Simulation summary

According to GGA-PBEsol, the (001) surface plane of monoclinic LaTaO$_{4}$ (d$_{slab}$ = 3.8 Å) has an ionization energy of 5.94 eV.
According to GGA-PBE, the (100) surface plane of In$_{3}$PAsSb [Imm2] (d$_{slab}$ = 6.6 Å) has an ionization energy of 4.68 eV.